We ran vdW-DF-cx on Hf5SnN6 (C2/m) (+2.4% biaxial strain in the (010) plane) and found that its density of electronic states g(E) within roughly 0.4 eV on either side of the Fermi level is 0.283 states/eV per atom.
When MgCdZnO3 (P3m1) (+2% biaxial strain in the (11-20) plane) is calculated with DFT (r2SCAN), the volume per atom is 11.0 Å³/atom.